DFT results

r2SCAN predicts that SnCd4Se5 (space group I-4) has a lowest optical phonon at the zone centre (negative if imaginary) of 36.95 cm⁻¹. HSE06 predicts that LaZn3Al (space group I4mm) has a lowest optical phonon at the zone centre (negative if imaginary) of 73.27 cm⁻¹. r2SCAN gives D019 Fe3Sn (space group P6_3/mmc) (uniaxial strain ε = +0.5% along [1-100]) a lowest optical phonon at the zone centre (negative if imaginary) of 101.0 cm⁻¹. r2SCAN gives PdNiAuIn (space group Pmmm) (ε_biax = -3% in the (001) plane) a lowest optical phonon at the zone centre (negative if imaginary) of 85.89 cm⁻¹. PBEsol gives In4AlP4Sb (space group R3m) a lowest optical phonon at the zone centre (negative if imaginary) of 27.03 cm⁻¹, a mean lattice thermal conductivity at 300 K of 7.696 W/(m K), a lattice thermal conductivity across the c axis at 300 K of 10.05 W/(m K) and a mean lattice thermal conductivity at 300 K with a single isotope of each element of 7.717 W/(m K). PET-OMat-S+D3(BJ) (machine-learned potential) gives BaV2O6 (space group Pbam) (in the BaNb2O6 lattice) a lowest optical phonon at the zone centre (negative if imaginary) of -433.6 cm⁻¹. GFN1-xTB (tight binding) gives Ga2Al2As3Sb (space group Cmm2) a lowest optical phonon at the zone centre (negative if imaginary) of 36.29 cm⁻¹. PBEsol predicts that YWN3 (space group P2_1/m) has a lowest optical phonon at the zone centre (negative if imaginary) of 75.32 cm⁻¹, a mean electronic relative permittivity of 7.405 and a long-wavelength refractive index (mean over directions) of 2.721. r2SCAN gives In2Al2PAs3 (space group P3m1) (+2.4% biaxial strain in the (10-10) plane, other dimensions held) a lowest optical phonon at the zone centre (negative if imaginary) of 44.73 cm⁻¹. PET-OMAD-S (machine-learned potential) predicts that HfTiZn (space group P4/nmm) has a lowest optical phonon at the zone centre (negative if imaginary) of 60.04 cm⁻¹. PBEsol predicts that In4GaAs5 (space group Imm2) has a lowest optical phonon at the zone centre (negative if imaginary) of 44.46 cm⁻¹. PET-MAD-S 1.6 (machine-learned potential) gives ordered Hf0.5Ti0.5Al (space group P4/mmm) (+4.5% [001]/[110] shear strain) a lowest optical phonon at the zone centre (negative if imaginary) of 200.2 cm⁻¹. r2SCAN gives Sc2AuIn (space group P4/mmm) (under an applied pressure of 2 GPa) a lowest optical phonon at the zone centre (negative if imaginary) of 74.02 cm⁻¹. r2SCAN predicts that SnTaNbO6 (space group Cm) (ε_biax = +1% in the (001) plane) has a lowest optical phonon at the zone centre (negative if imaginary) of -82.39 cm⁻¹. PET-MAD-S 1.6 (machine-learned potential) gives In2Ga2PSb3 (space group P3m1) a lowest optical phonon at the zone centre (negative if imaginary) of 29.41 cm⁻¹. PET-OMAD-S (machine-learned potential) predicts that ZrAgGa2 (space group P4/mmm) has a lowest optical phonon at the zone centre (negative if imaginary) of 87.10 cm⁻¹.